Computed values

At the DFT-r2SCAN level, substitutional S on the O site in cassiterite (tin(IV) oxide) (neutral charge state) shows a S off-site displacement Δr of 0.43 angstrom.